Simulation summary

Compound & Symmetry & System & Functional & Remark & Result \\
\hline
a-InGaZnO$_4$ obtained at a quenching rate of 3 K ps⁻¹ & - & O atom (of a hydroxyl; neighbours In at 2.19 Å (which has 6 O), In at 2.21 Å (6 O), In at 2.26 Å (6 O); H at 1.021 Å; 1.02 Å from the defect) at interstitial H (charge +1; as a hydroxyl; nearest metals Ga at 2.5 Å, Ga at 2.6 Å, In at 2.6 Å, In at 2.7 Å and In at 2.7 Å) & LAK ΔSCF on r²SCAN geometries & a learned potential made the glass; without the cell's charged background, about 0.2 eV higher per unit of positive charge & oxygen 1s core-level binding energy minus its mean value in the film without defects 0.85 eV \\
clean Ir(111) surface & - & O atom (in CO; bonded to C; one of 2 alike) of reacted CoCp(CO)2 (split into C5H5Co (on Ir) and 2 × CO (on Ir)), adsorbed at a surface density of 0.98 × 10¹⁴ per cm² & r²SCAN ΔSCF on r²SCAN+rVV10 geometries & not checked against measurements; other products may be lower & core-level O 1s binding-energy shift (relative to O bonded to C in gaseous CoCp(CO)2, after adding the adsorbate-free surface's work function) -1.23 eV; initial-state part of the O 1s shift (relative to O bonded to C in gaseous CoCp(CO)2, after adding the adsorbate-free surface's work function) 1.10 eV; final-state (screening) part of the O 1s shift (relative to O bonded to C in gaseous CoCp(CO)2, after adding the adsorbate-free surface's work function) -2.33 eV \\
dried a-SiO$_2$ slab with a free OH coverage of 1.4 nm⁻² and strained Si exposed at the surface & - & O atom (bonded to H and P; accepting an H bond from O, donating an H bond to O; one of 2 alike) of intact adsorbed BuPO3H2, adsorbed at a surface density of 0.69 × 10¹⁴ per cm² & r²SCAN ΔSCF on r²SCAN+rVV10 geometries & not checked against measurements; one small patch, and a learned potential made the glass; the surface is metastable, as it has a lower form; at best metastable, as a reacted form is lower & core-level O 1s binding-energy shift (relative to O bonded to H and P in gaseous BuPO3H2) -0.01 eV; initial-state part of the O 1s shift (relative to O bonded to H and P in gaseous BuPO3H2) 1.23 eV; final-state (screening) part of the O 1s shift (relative to O bonded to H and P in gaseous BuPO3H2) -1.24 eV \\
pristine anatase TiO$_2$(101) & - & O atom (bonded to H and C; donating an H bond to O) of intact adsorbed HCOOH, adsorbed at a surface density of 0.86 × 10¹⁴ per cm² & r²SCAN ΔSCF on r²SCAN+rVV10 geometries & not checked against measurements & XPS chemical shift of O 1s vs. O bonded to H and C in the free HCOOH molecule -1.57 eV; initial-state part of the O 1s shift (relative to O bonded to H and C in gaseous HCOOH) 0.36 eV; final-state (screening) part of the O 1s shift (relative to O bonded to H and C in gaseous HCOOH) -1.93 eV \\
monoclinic hafnia & P2$_1$/c, no. 14 & interstitial Hf (Hf$_\text{i}$), charge 0, atom: O with 4 Hf at 2.08 to 2.30 Å, 3.2 Å from the defect & PBEsol ΔSCF on r²SCAN geometries & such values missed their lab check & oxygen 1s core-electron binding energy minus its value at the same site in the defect-free lattice -0.34 eV; O 1s core-level shift with respect to the site-averaged pristine bulk value -0.10 eV \\